DFT results

CmCl₃ in P6₃/m, (0001) face, 10.3 Å thin film
functional: HSE06
ionization potential: 7.63 eV